Within GGA-PBE, a neutral vacant N site in HfN (hafnium nitride) (I4/mmm, No. 139) (32-atom supercell at +0.75% equibiaxial strain parallel to (001), N-rich growth conditions) (remark: doubtful) is found to have a formation enthalpy of 2.91 eV.
Ti substituting for Sc in B2 ScAg (Pm-3m) (1 in 16) was studied in r²SCAN, where its density of states N(E) averaged over approximately EF ± 0.4 eV equals 0.893 states/eV per atom.
Ge₃Si (P-6m2, No. 187) was studied in r²SCAN, where its unit-cell edge length a equals 3.951 Å and its cell parameter along the c axis equals 13.04 Å.
the SnGe (0 0 1) surface (Pmma, No. 51) (slab thickness 18.8 Å, H-passivated) was studied in GGA-PBE, where its electron work function equals 4.54 eV.
the Hg₃Zn₂SeTe₄ (0 1 0) surface (Cm, No. 8) (film thickness 4.5 Å) was studied in r²SCAN (remark: doubtful: it includes the strain energy of another functional's geometry), where its surface formation energy equals 0.17 J m-2.
Within GGA-PBEsol, the (001) surface of HfTiO4 (P21) (15.2 Å film) (remark: doubtful) is found to have a theoretical minimum vertical band gap of 2.514 eV.
WMoC (P3m1, No. 156) was studied in PET-MAD-S 1.6 (machine-learned potential) (remark: without LO-TO splitting), where its maximum zone-center phonon frequency (no LO-TO splitting) equals 613 1/cm.
the Ru₄Cu₃Al₃ (1 0 0) surface (C2/m, No. 12) (film thickness 21.8 Å) was studied in r²SCAN, where its surface formation energy equals 1.47 J m-2.
Within GGA-PBEsol, the MnZnTe₂ (11-20) surface (R3m, No. 160) (film thickness 6.5 Å) (remark: not the ground state) is found to have a mean distance to the closest neighbouring atom of 2.610 Å, a z_max − z_min of the slab's atomic positions of 4.758 Å and a closest atom–atom distance of 2.573 Å.
InAlS₃ (R32, No. 155) was studied in GGA-PBE, where its bulk modulus B equals 83 GPa.
Within GGA-PBEsol, Ag incorporated on the Zn sublattice in MgZnO₂ (Pmn2₁, No. 31) (+1% biaxial strain in the (001) plane ({100} in the parent tetragonal cell), 1/8 doping) is found to have a unit-cell edge length a of 3.301 Å, a unit-cell edge length b of 5.527 Å, a cell parameter along the c axis of 5.540 Å, a mean dopant-site bond length (CN = 4) of 2.202 Å and a change in cell volume per atom of 1.628 %.
the HfZrTi₂O₈ (1 0 0) surface (Imm2, No. 44) (film thickness 10.1 Å) was studied in SCAN, where its ionisation energy equals 7.44 eV.
Within GGA-PBE, the delta-titanium hydride (1 1 1) surface (film thickness 10.2 Å) is found to have a z_max − z_min of the slab's atomic positions of 9.428 Å and a closest atom–atom distance of 1.897 Å.
Within HSE06@PBE, the (10-10) surface plane of CsICl₂ (cesium dichloroiodide) (R-3m, No. 166) (film thickness 3.6 Å) is found to have a theoretical minimum vertical band gap of 4.038 eV.
Within RPBE, the Ge₅Si (11-20) surface (P3m1, No. 156) (slab thickness 4.0 Å, H-passivated) (remark: doubtful: it includes the strain energy of another functional's geometry) is found to have an E_surf with the bulk solid and H₂ molecules as reference states of 0.283 J m-2.
Within GGA-PBEsol, Ni incorporated on the Fe sublattice (12-fold site) in Fe₂As (diiron arsenide) (P4/nmm, No. 129) (1/16 substitution) is found to have a ΔE_sub of -0.17 eV.